DFT results

Task: estimate the HISS result for a Si dangling bond (backed by two Ge and one Si) with added Br near the interface of HfO2/SiO2 on Si0.75Ge0.25(001) strained to Si (0.6 Å deep in Si0.75Ge0.25 from interface 4, the bottom (001) face of Si0.75Ge0.25 in contact with SiO2) (remark: one site in one model; the site was built around H, so may be tight; a lower structure may be missing; not checked against measurements).
Answer: passivation reaction energy relative to Br2 molecules, with the Fermi level at Si0.75Ge0.25 midgap (negative if exothermic) -1.22 eV and passivation reaction energy (negative if exothermic) from HBr, releasing 1/2 H2 (Fermi level at mid-gap of Si0.75Ge0.25) -0.66 eV